RPBE on rescaled r2SCAN geometries predicts that a neutral Al monovacancy in PtAl₂ (Fm3̄m, no. 225) (μ_Al taken from the elemental phase) (remark: not checked against measurements) has a formation energy of 2.06 eV.